{"formula": "amorphous SiO2 bearing 4.1 OH groups per square nanometer", "case": "C atom (in C4H8O; bonded to 2 H and 2 C; C-C 1.52 Å) of reacted butanal (inserted into a surface Si-O bond), coverage 0.69 per nm²", "xc": "r2SCAN ΔSCF on r2SCAN+rVV10 geometries", "remark": "not checked against measurements; one small patch, and a learned potential made the glass; the surface is metastable, as it has a lower form; other products may be lower", "core-level C 1s binding-energy shift (relative to C bonded to 2 H and 2 C in gaseous butanal, 1.52 and 1.52 Å from its heavy neighbours) [eV]": -0.68, "initial-state part of the C 1s shift (relative to C bonded to 2 H and 2 C in gaseous butanal, 1.52 and 1.52 Å from its heavy neighbours) [eV]": 0.17, "final-state (screening) part of the C 1s shift (relative to C bonded to 2 H and 2 C in gaseous butanal, 1.52 and 1.52 Å from its heavy neighbours) [eV]": -0.85}